When GaAl$_2$N$_3$ [Cm, monoclinic] is calculated with PBEsol, the mean distance from Ga to its 4 nearest neighbours is 1.940 Å.

We ran PBE on Ga3AlN4 [Pm] and found that its mean distance from Ga to its 4 nearest neighbours is 1.969 Å.

When Ga4AlInN6 [Cm, No. 8] is calculated with PBEsol, the mean distance from Ga to its 4 nearest neighbours is 1.956 Å and the mean distance from Al to its 4 nearest neighbours is 1.928 Å.

We ran r2SCAN on In3Ga3AsSb5 [Cm] and found that its mean distance from Ga to its 4 nearest neighbours is 2.651 Å and its mean distance from In to its 4 nearest neighbours is 2.784 Å.

We ran PBE on beta-Ga$_2$O$_3$ [C2/m, monoclinic] and found that its mean distance from Ga to its 4 nearest neighbours is 1.928 Å.

When InGa$_3$Al$_2$P$_2$As$_4$ [Pm, monoclinic] is calculated with PBEsol, the mean distance from Ga to its 4 nearest neighbours is 2.437 Å and the mean distance from In to its 4 nearest neighbours is 2.556 Å.

We ran PBEsol on InGa3PAs2Sb [Pmm2] and found that its mean distance from Ga to its 4 nearest neighbours is 2.502 Å.

When ordered In$_{0.5}$Ga$_{1.5}$O$_3$ [Cm, monoclinic] is calculated with PBEsol, the mean distance from Ga to its 4 nearest neighbours is 1.901 Å.

When In$_2$Ga$_3$BAl$_2$P$_8$ [Pm, monoclinic] is calculated with r2SCAN, the mean distance from Ga to its 4 nearest neighbours is 2.371 Å and the mean distance from B to its 4 nearest neighbours is 2.124 Å.

When In$_3$Ga$_3$Al$_4$Sb$_{10}$ [Pm, monoclinic] is calculated with PBEsol, the mean distance from Ga to its 4 nearest neighbours is 2.658 Å and the mean distance from In to its 4 nearest neighbours is 2.790 Å.

We ran PBEsol on ScGa2Al3N6 [Cm] and found that its mean distance from Ga to its 4 nearest neighbours is 1.945 Å and its mean distance from Sc to its 4 nearest neighbours is 2.050 Å.

We ran PBE on In2Ga2P3As [Amm2] and found that its mean distance from Ga to its 4 nearest neighbours is 2.441 Å.

When Sb$_3$Al$_2$GaP$_2$As$_4$ [Cm, monoclinic] is calculated with PBEsol, the mean distance from Ga to its 4 nearest neighbours is 2.449 Å and the mean distance from Al to its 4 nearest neighbours is 2.452 Å.

When In$_4$Ga$_2$PAs$_5$ [Cm, monoclinic] is calculated with PBEsol, the mean distance from Ga to its 4 nearest neighbours is 2.471 Å.

We ran r2SCAN+D3(BJ) on Tl3Al2GaSe5Te [Cm] and found that its mean distance from Ga to its 4 nearest neighbours is 2.576 Å and its mean distance from Al to its 4 nearest neighbours is 2.474 Å.

When InGa2Al2N5 [Cm] is calculated with PBEsol, the mean distance from Ga to its 4 nearest neighbours is 1.957 Å and the mean distance from In to its 4 nearest neighbours is 2.130 Å.